First-principles data

Calculations on YTaFe₂ (space group P4/mmm, no. 123) with DFT-r2SCAN yield a nearest-neighbour spacing d(Fe–Fe) of 2.52 Å, a Ta–Fe nearest-neighbor distance of 2.63 Å and an Y–Fe nearest-neighbor distance of 3.10 Å. Calculations on Li13Si4 (space group Pbam) with DFT-r2SCAN yield a Si 3p orbital occupancy per atom of 4.0 and a Si 3p-band center vs. E_F (occupied states) of -1.65 eV. With DFT-r2SCAN, we obtain for Ni₂RuSe₄ (space group P1̄, no. 2) a ħω_p of 2.61 eV, an RMS Fermi velocity of 2.83 ×10⁵ m/s, a figure of merit ρ_0λ of 22.5 ×10⁻¹⁶ Ω m², a minimum plasma frequency of 2.30 eV, a ħω_p (max) of 2.98 eV and an electrical resistivity times electron mean free path (ρ·λ) for transport along the best axis of 18.0 ×10⁻¹⁶ Ω m². With r2SCAN+rVV10, we obtain for Th₃Bi₂N₂ (space group C2/m, no. 12) an interband part of Im ε(ω) at a photon energy of 3 eV of 18 and an interband part of Im ε(ω) at a photon energy of 5 eV of 10. Calculations on C₁₆H₁₂Cl₂CoN₈ (space group P1̄, no. 2) with r2SCAN+rVV10 yield a mean Bader charge on cobalt atoms of 1.44 e, a mean Bader charge on carbon atoms of 0.59 e, a mean Bader charge on nitrogen atoms of -1.42 e, a mean Bader charge on hydrogen atoms of 0.09 e and a mean Bader charge on chlorine atoms of -0.29 e. Calculations on Ba3BiTe2O9 (space group P-3m1) with DFT-r2SCAN yield a DOS(E_F) (with SOC) of 0.14 per eV per atom. With DFT-r2SCAN, we obtain for BaBr2F8 (space group I-4) a CBM effective mass of 7.30 m_0. With DFT-r2SCAN, we obtain for Ta₃W₄Mo₂ (space group P3̄m1, no. 164) a ρ × λ (worst axis) of 10.6 ×10⁻¹⁶ Ω m². Calculations on Rb2Cd2(SO4)3 (space group P213) with DFT-r2SCAN yield an energy separation ΔE to the next valence band of 0.00 eV. With DFT-r2SCAN, we obtain for SrNiPtAl₅ (space group Imm2, no. 44) a modulus of elasticity in shear of 55.6 GPa, a modulus of elasticity in tension of 137 GPa, a Poisson's ratio σ of 0.23, a ρ_calc of 5.43 g/cc, a hydrostatic bulk modulus of 84.4 GPa and a universal elastic anisotropy (A_U) of 0.20. With r2SCAN+rVV10 shifted to the HSE06 gap, we obtain for C₁₂H₂₄Cl₂CuN₄O₁₈Sr₂ (space group P1̄, no. 2) a photon energy at which the direct absorption coefficient reaches 1 μm⁻¹ of 4.27 eV, a theoretical offset of the absorption onset above the band gap of 0.61 eV, a photon energy at which the direct absorption coefficient reaches 10 μm⁻¹ of 4.70 eV, a coefficient of direct absorption for 589 nm light of 0.00 per μm and an ideal solar cell efficiency for a 0.5 μm thick absorber with direct absorption only of 0.0 %. With DFT-r2SCAN, we obtain for LaGd₃S₆ (space group P2₁/m, no. 11) a CBM effective mass of 0.78 m_0.